Simulation summary

crystal  system  theory  remark  E$_{seg}$ vs. substitutional solute in bulk RuAl (E$_{seg}$ < 0: segregation favored) [eV]
substitutional Ge on the Ru site at the Σ3 (111)[1$\bar{1}$0] symmetric tilt grain boundary of CsCl-type RuAl  substituting for Ru 2.6 Å from the boundary plane, one solute atom per 0.62 nm²  r2SCAN  not checked against measurements  0.30